F-43m SiGe containing 3.7×10²⁰ cm⁻³ of Tl_Si defects (1.56% of Si sites), ordered alloy, periodic array of neutral dopants, at the undoped r2SCAN lattice, no spin-orbit coupling | LAK on r²SCAN geometries (remark: not checked against measurements) | Fermi level below the valence band edge: 0.167 eV | Fermi level below the conduction band edge: 1.122 eV
F-43m AlAs containing 6.8×10²⁰ cm⁻³ of Si_As defects (3.12% of As sites), periodic array of neutral dopants, at the undoped r2SCAN lattice, no spin-orbit coupling | r²SCAN (remark: not checked against measurements) | Fermi level below the valence band edge (undoped host with as many holes in jellium): 0.143 eV
heavily magnesium-doped AlP (F-43m, 1.5×10²¹ dopant atoms/cm³ on 6.25% of the aluminum sites), periodic array of neutral dopants, at the undoped r2SCAN lattice, no spin-orbit coupling | TASK on r²SCAN geometries (remark: not checked against measurements) | Fermi level below the valence band edge (undoped host with as many holes in jellium): 0.211 eV
P-4m2 phase of InAlP2 with zinc substituted for 6.25% of its indium atoms (6.8×10²⁰ dopants per cm³), ordered alloy, periodic array of neutral dopants, at the undoped r2SCAN lattice, no spin-orbit coupling | LAK on r²SCAN geometries (remark: not checked against measurements) | Fermi level below the valence band edge (undoped host with as many holes in rigid bands): 0.201 eV | density of states at the Fermi level (undoped host with as many holes in rigid bands): 7e+21 per eV per cm³
R3m γ-InSe with 3.12% Cd_In (Cd concentration 5.3×10²⁰ cm⁻³), bulk layered crystal, periodic array of neutral dopants, site beside 3 Se and 1 In (in its layer's lower half, along z), at the undoped r2SCAN+rVV10 lattice, site symmetry 3m, no spin-orbit coupling | r²SCAN on r²SCAN+rVV10 geometries (remark: not checked against measurements; another form is close in energy, and other methods may prefer it) | Fermi level below the valence band edge: 0.291 eV | Fermi level below the conduction band edge: 1.082 eV
F-43m GaAs containing 3.4×10²⁰ cm⁻³ of Ca_Ga defects (1.56% of Ga sites), periodic array of neutral dopants, at the undoped r2SCAN lattice, no spin-orbit coupling | LAK on r²SCAN geometries (remark: not checked against measurements) | Fermi level below the valence band edge (undoped host with as many holes in jellium): 0.141 eV